Task: estimate the DFT (PBEsol) result for the (100) surface of Mg8In3 (space group C2/m) (4.8 Å film).
Answer: E_vac − EF 3.69 eV

Task: estimate the hybrid DFT (HSE06) result for Pb substituting for Ag (site 2 of 4) in AgAl (space group Fmm2) (1 in 12).
Answer: electronic DOS in a window of about ±0.4 eV centered on the Fermi energy 0.329 states/eV per atom

Q: What does hybrid DFT (HSE06) give for the point defect Sc_Al in paraelectric Al2BaO4 (substitution level 1/12)?
A: The a-axis lattice constant is 5.250 Å, the cell parameter along the c axis is 8.942 Å, the avg. dopant–NN distance (4 neighbors) is 1.939 Å and the volume change per atom is 2.279 %.

Q: What does DFT (PBEsol) give for the point defect Ni_Au in AuRh2Ba5 (space group No. 69) (substitution level 1/4)?
A: The electronic DOS in a window of about ±0.4 eV centered on the Fermi energy is 0.662 states/eV per atom.

Q: What does DFT (r2SCAN) give for IrPt2Ni3Al6 (space group P4mm)?
A: The a-axis lattice constant is 2.908 Å and the cell parameter along the c axis is 18.35 Å.

Task: estimate the optB88-vdW result for TaZrSe2Te2 (space group No. 12).
Answer: electronic DOS in a window of about ±0.4 eV centered on the Fermi energy 0.408 states/eV per atom

Task: estimate the WC result for α-ReCsO4(001) (space group No. 141) (14.7 Å thick layer).
Answer: computed band-gap energy 4.16 eV

Task: estimate the DFT (r2SCAN) result for the neutral point defect Ag_Pb (site 1 of 2) in Pb2AgLiCl6 (space group No. 146) (supercell of 40 atoms).
Answer: net spin magnetization integrated over the cell 1 μB and highest spin moment of any atom 0.136 μB

Q: What does r2SCAN+D3(BJ) give for the neutral point defect Sc_Zn in ZnPtSc (space group No. 157) (supercell of 27 atoms)?
A: The electronic DOS in a window of about ±0.4 eV centered on the Fermi energy is 0.630 states/eV per atom.

Task: estimate the optB88-vdW result for the (010) surface of ZnSiO3 (space group Pnc2) (3.6 Å film) (remark: doubtful: it includes the strain energy of another functional's geometry).
Answer: surface energy γ 1.57 J m-2

Q: What does DFT (PBEsol) give for the neutral point defect As_Cd (4-fold site) in Cd4KAs3 (space group No. 166) (supercell of 32 atoms)?
A: The electronic DOS in a window of about ±0.4 eV centered on the Fermi energy is 0.143 states/eV per atom.

Q: What does DFT-LDA give for the point defect Ag_Zr in ZrS3 (space group No. 11) (x_Ag = 25%) (remark: doubtful)?
A: The net spin magnetization integrated over the cell is 0.413 μB and the highest spin moment of any atom is 0.075 μB.